DFT results

1. Rb5Mn3O6 (#122): PBE+U total magnetic moment per atom 1.00 Bohr magnetons per atom